formula	symmetry	theory	DOS(EF) [per eV per atom]
Ti5NbFe6	Immm, orthorhombic	r2SCAN	0.57
CaMn3Ge2	P63/mmc	r2SCAN	0.46
Y5AsP4	Immm, orthorhombic	r2SCAN	0.075
NdScSb	I4/mmm, tetragonal	r2SCAN+rVV10	0.88